First-principles data

compound  symmetry  case  theory  vacuum work function [eV]  measured
Rh3Sn2B  P6/mmm  (0001) surface  PBEsol  4.60  -
Dy3Rh4Ge13(110) slab  Pm-3n  -  r²SCAN  4.14  -
BaPdGe  P213  (110) surface  r²SCAN  2.29  -
Cu2HgGa(001) slab  P4/nmm  -  r²SCAN  4.48  -
TaNi2Pt(010) slab  Pmn21  non-spin-polarized  r²SCAN  4.99  -
MnPd15S16(110) slab  I-4  -  r²SCAN  5.28  -
CaPd2Ga2(111) slab  P4/nmm  -  r²SCAN  3.91  -
TiCo5(112) slab  P4/mmm  -  r²SCAN  4.52  -
La3Pd4Zn7(100) slab  C2/m  -  r²SCAN  3.03  -
rock salt thorium nitride(100) slab  -  -  r²SCAN  2.23  ThN (Fm-3m): work function = 3.1 eV
Mo6C5(10-10) slab  P63/mmc  -  r²SCAN  5.00  -
Lu3Pd4(4-3-11) slab  R-3  -  r2SCAN+rVV10  3.70  -
MnCo3Al4(0001) slab  R-3m  -  r²SCAN  3.90  -
ZrIrGa2  Cmcm  (010) surface  r²SCAN  4.59  -
VW4Ge2Si(111) slab  I4/mcm  -  r²SCAN  4.50  -
HgTlIn2P4  I-42m  (103) surface  r2SCAN+rVV10  5.05  -
Co4NiPt4(001) slab  C2/m  -  r²SCAN  5.02  -
YHf2Re6(130) slab  Cmcm  -  r²SCAN  3.70  -
NaNb3N4(01-12) slab  P-3m1  -  r²SCAN  3.74  -
Fe2Al5(10-10) slab  P63/mmc  -  r²SCAN  4.32  -
AgCr2Se4(0001) slab  R-3m  -  r²SCAN  4.74  -
MnTaN2(114) slab  Cmcm  -  r2SCAN+rVV10  3.75  -
Ni4Ga2Ge5(11-20) slab  R-3m  non-spin-polarized  PBEsol  4.69  -
Ti9C4O2(10-14) slab  P-3c1  -  r²SCAN  3.15  -